Calculated properties

Within r2SCAN, BaCa2SSe2 [Imm2] is found to have a crystal density of 3.921 g cm⁻³, an average nearest-neighbor distance of 2.946 Å, an average distance from S to its 6 nearest neighbors of 3.033 Å and an average distance from Se to its 6 nearest neighbors of 3.084 Å.